First-principles data

Crystal  Space group  System  Functional  Remark  Result
Al4PtRh3  P4/mmm  neutral vacant Pt site, vs. pure elements, 32 atoms/cell  PBEsol  -  formation energy 1.66 eV
LaMg5Sr4(110)  P4/mmm  d_slab = 5.7 Å  r2SCAN  -  average nearest-neighbor distance 3.371 Å; separation of the film's two opposite outermost atomic planes 3.387 Å; separation of the closest pair of atoms 3.226 Å
MoTa3(010)  Immm  d_slab = 6.9 Å  PBEsol  -  surface energy γ 2.82 J m-2
ZnAgHf(110)  I4mm  d_slab = 10.8 Å  LDA (VWN)  doubtful: it includes the strain energy of another functional's geometry  surface energy γ 1.63 J m-2
CdHg2S3  Imm2  (100) surface, 10.4 Å film  r2SCAN  -  calculated Eg 1.13 eV
GaPd2SrSi  P4/nmm  neutral vacant Si site, vs. pure elements, 40 atoms/cell  PBEsol  -  formation energy 1.87 eV
Zn3STe2  C222  neutral Zn interstitial, vs. pure elements, 24 atoms/cell  PBEsol  -  formation energy 1.78 eV
PtSn3S7Te  R3m  -  PBEsol  -  average volume per atom 23.8 Å³/atom